Within r²SCAN, WMnP (Pnma) is found to have a D_calc of 11.87 g/cm^3, a decomposition energy ΔEd (compound minus competing phases) of 107 meV/atom, a cohesive energy of the solid of 5.17 eV atom⁻¹ and a DOS at the Fermi level of 0.42 per eV per atom.